DFT results

Compound & Space group & System & Functional & Remark & Result \\
\hline
CdZn3Te4 & P-4m2 & -0.8% biaxial strain in the (001) plane & r²SCAN+D3(BJ) & - & calculated energy band gap 1.54 eV \\
SnInSe3 & P-31m & - & DFT (LDA) & without LO-TO splitting & maximum zone-center phonon frequency (no LO-TO splitting) 233 cm^-1 \\
AlZnCo3Ca & P2/m & - & DFT (r2SCAN) & - & ρ 5.627 g/cm3; average nearest-neighbour interatomic distance 2.516 Å; cell parameter a 5.042 Å; cell length b 3.938 Å; c-axis length 5.184 Å; β (conventional cell) 117.6 degrees \\
TiMoS2Se2 & P-6m2 & - & rVV10 & without LO-TO splitting & maximum zone-center phonon frequency (no LO-TO splitting) 365 cm^-1 \\